NaO3 (Imm2) was studied in r2SCAN, where its gap slope with pressure equals -15.2 meV/GPa, its calculated gap slope with log volume equals 0.40 eV, its calculated least direct gap slope with log volume equals 0.25 eV, its log moment slope with log volume equals 0.14 and its hydrostatic bulk modulus equals 26.5 GPa.
Within r²SCAN+rVV10, CsAcSnS3 (P2_1/m, #11) is found to have an electron effective mass of 0.56 electron masses.
Hf5Ti5Si6 (Amm2, #38) was studied in r2SCAN, where its plasma frequency equals 2.64 eV, its rms Fermi velocity equals 3.35 ×10⁵ m/s, its resistivity times mean free path equals 24.4 ×10⁻¹⁶ Ω m², its lowest plasma frequency equals 2.39 eV, its highest plasma frequency equals 3.07 eV and its resistivity times mean free path along best axis equals 17.8 ×10⁻¹⁶ Ω m².
Within r2SCAN, Ba2In3Ga5 (P-4m2, #115) is found to have a volume of 25 Å³ per atom.
YMo16O44 (P1) was studied in r²SCAN+U, where its shear modulus equals 27.2 GPa, its Young's modulus equals 64.9 GPa, its Poisson ratio equals 0.19, its density equals 4.06 g/cm³, its hydrostatic bulk modulus equals 33.6 GPa and its universal anisotropy index equals 0.65.
ScPd2Si (Pnma) was studied in r2SCAN, where its interband ε2 (3 eV) equals 14 and its interband ε2 (5 eV) equals 6.9.
Within r²SCAN+rVV10, PbMgGe2Cl8 (P-1, #2) is found to have an electron mass (at 6° from [1−10]) of 0.44 m_e, an electron mass (at 17° from [111]) of 2.3 m_e and an electron mass (at 16° from [11−1]) of 4.1 m_e.
Hf2MnIr (Fm-3m, #225) was studied in r2SCAN (remark: metallic, and in good metals electrons carry most of the heat), where its bulk over shear modulus equals 1.96, its longitudinal sound speed equals 4.73 km/s, its transverse sound speed equals 2.61 km/s, its mean sound speed equals 2.91 km/s, its Debye temperature equals 340 K and its minimum lattice thermal conductivity equals 0.86 W/(m K).
Ba5PdP (P21/m) was studied in r²SCAN+rVV10, where its density equals 4.15 g/cm³.
Within r2SCAN, RbCuF3 (rubidium copper trifluoride) (I4/mcm, #140) is found to have an electron density of states mass of 6.0 m_e, an effective density of conduction states at 300 K of 3.7e+20 per cm³, a distance to the next conduction band of its spin of 0.04 eV, a hole mass of 5.7 m_e, a hole density of states mass of 12 m_e and an effective density of valence states at 300 K of 1e+21 per cm³.
Within r2SCAN, SrNi3Ge2 (C2/m, #12) is found to have a volume of 16 Å³ per atom.
Within r2SCAN, Ti3Fe20B6 (Fm-3m, #225) is found to have a site moments (B) of -0.20 μB.
double perovskite Sr2CaTeO6 was studied in r2SCAN, where its hole mass (at 23° from a) equals 7.4 m_e, its hole mass (along b) equals 9.6 m_e and its hole mass (at 23° from the normal to the ab plane) equals 12 m_e.
Within r2SCAN, La4N2S (C2/m, #12) is found to have a mean Bader charge (La) of 1.28 e, a mean Bader charge (N) of -1.82 e and a mean Bader charge (S) of -1.45 e.
Within r2SCAN, La3Pd2Au4 (C2/m) is found to have an interband ε2 (3 eV) of 10 and an interband ε2 (5 eV) of 7.5.
AgBi2O4 (P4/ncc, #130) was studied in r2SCAN, where its magnetic moment equals 0.0 μB per atom.